Calculated properties

Formula & Symmetry & Method & Remark & Formation energy from the elements [eV/atom] & measured \\
\hline
PtO & F-43m & MACE-MPA-0 (machine-learned potential) & - & 0.47 & PtO (P42/mmc): formation enthalpy = -71.2 kJ/mol, or -0.369 eV/atom (298 K) \\
ScGeSbSe4 & R3m, rhombohedral & SCAN & doubtful: it includes the strain energy of another functional's geometry & -0.79 & - \\
TaRuCuPt & Pmmm, orthorhombic & BEEF-vdW & - & -0.36 & - \\
Rb2NbSeCl5 & I4mm, tetragonal & vdW-DF3-opt1 & - & -1.72 & - \\